Computed values

When the (001) surface of TiMnSb (space group P4/nmm) (12.1 Å film) is calculated with r2SCAN+rVV10, the density of states within about 0.2 eV of the Fermi level is 0.448 states/eV per atom.

When monoclinic Mg2La3In4 (space group C2/m, monoclinic) is calculated with r2SCAN+D3(BJ), the density of states within about 0.2 eV of the Fermi level is 0.561 states/eV per atom.

We ran optB88-vdW on the tetragonal Au8Sb (100) surface (space group I4/mmm, tetragonal) (film thickness 8.9 Å) (remark: doubtful) and found that its density of states within about 0.2 eV of the Fermi level is 0.363 states/eV per atom.

When the (010) surface of Hf3PTe3 (space group P21/m) (3.8 Å film) is calculated with DFT (PBEsol), the density of states within about 0.2 eV of the Fermi level is 0.743 states/eV per atom.

When a (010) surface slab of VRh5 (about 11 Å thick, with ruthenium in place of the outermost rhodium) is calculated with DFT-LDA, the density of states within about 0.2 eV of the Fermi level is 1.086 states/eV per atom.

We ran DFT (PBEsol) on tetragonal NbV4Pt5 (space group P4/mmm, tetragonal) and found that its density of states within about 0.2 eV of the Fermi level is 0.681 states/eV per atom, its shear modulus (Hill average) is 148.9 GPa, its Young's modulus (Hill average) is 376.5 GPa, its elastic constant C11 is 552.3 GPa, its elastic constant C12 is 80.88 GPa and its elastic constant C13 is 168.5 GPa.

When the orthorhombic ZrRuAl (100) surface (space group Cmcm, orthorhombic) (film thickness 4.1 Å) is calculated with r2SCAN meta-GGA, the density of states within about 0.2 eV of the Fermi level is 0.853 states/eV per atom.

When a (110) surface slab of La4Sc (approximately 8 Å thick, {100} in cubic notation, with lutetium replacing the outermost lanthanum) is calculated with HISS, the density of states within about 0.2 eV of the Fermi level is 1.504 states/eV per atom.